Task: estimate the harmonic transition-state theory on rev-vdW-DF2 result for the reaction Ir(MeCp)(cod)* → Ir(cyclo[CCH2CH2CHCHCH2CH2CH])(MeCp)* + H* on Ir(100) (cod: 1,5-cyclooctadiene) (remark: this method missed its lab check on barriers).
Answer: base-10 logarithm of the forward reaction rate constant in s⁻¹ at 200 °C 8.1, base-10 logarithm of the forward reaction rate constant in s⁻¹ at 300 °C 9.0, base-10 logarithm of the forward reaction rate constant in s⁻¹ at 400 °C 9.6 and log₁₀ of the surface reaction probability per collision from the gas phase at 300 °C 0.0